According to hybrid DFT (HSE06), Co2Cu (I4/mcm) (remark: doubtful: it includes the strain energy of another functional's geometry) has a formation energy of 0.37 eV per atom.
According to TM, GaAlBAs2P (P1) (P1 order with 50% unlike pairs) (remark: doubtful: it includes the strain energy of another functional's geometry) has a formation energy of -0.11 eV per atom.